Compound & Space group & Theory & max. d-shell μ$_{inst}$ [μ_B] \\
\hline
CoSeS & Pmn2$_1$, #31 & PBEsol+DMFT & 1.504 \\